Compound & Symmetry & Functional & Hole eff. mass (b direction) [m0] & Effective hole mass along the crystallographic c axis [m0] & m*$_h$,a [m0] \\
\hline
NaCdAuTe2 & Pccm & r2SCAN+rVV10 & 0.74 & 0.97 & 1.1 \\